Simulation summary

L12 Al3Ho by r²SCAN → g(E_F) 0.27 per eV per atom